bare W(110) versus amorphous Si₃N₄ with 4.3 NH₂ and 4.3 NH per nm², initial uptake of bis(cyclopentadienyl)dimethylhafnium after the inhibitor (dimethylamino)trimethylsilane (100 Pa; a layer with a one-molecule gap in each cell wherever it stays), precursor partial pressure 10 Pa | transition-state theory on r²SCAN+rVV10 (no better than guessing on published processes) (remark: this method missed its lab check on sticking probabilities; first steps on ideal surfaces, not a film's selectivity; one patch of a glass that a learned potential made; the slab has a lower form; this approach missed its lab check on selectivity; uptake on W(110) may be too high) | log10 uptake rate on W(110) minus log10 uptake rate on Si₃N₄ at 150 °C 8.1 | log10 uptake rate on W(110) minus log10 uptake rate on Si₃N₄ at 250 °C 7.9 | log10 uptake rate on W(110) minus log10 uptake rate on Si₃N₄ at 350 °C 7.1